Calculated properties

AM05 run on Cd5ZnSe6 in R3, neutral Se vacancy (site 1 of 4), 24-atom cell, from the pure elements (remark: doubtful: it includes the strain energy of another functional's geometry) finished: energy of formation = 3.0 eV
PBE+D3(BJ) run on MoSSe in R3m, As_S center, -3% biaxial strain in the (0001) plane (indexed on the ordered cell), 1 in 12 finished: substitutional energy = 2.1 eV